Simulation summary

a free-standing (-111) film of 6 cation layers cut from monoclinic (P21/c) Hf0.5Zr0.5O2, Hf and Zr in alternate planes, with 2 H2O taken up on each face, doped with 2 La for Hf and 1 O vacancy per 44 Å² cell, dopants in the middle layers by one-shot HSE06 on r2SCAN+rVV10 orbitals and geometries (remark: not checked against measurements) -> solution energy (hexagonal La₂O₃ consumed, monoclinic HfO₂ formed) 0.970 eV per La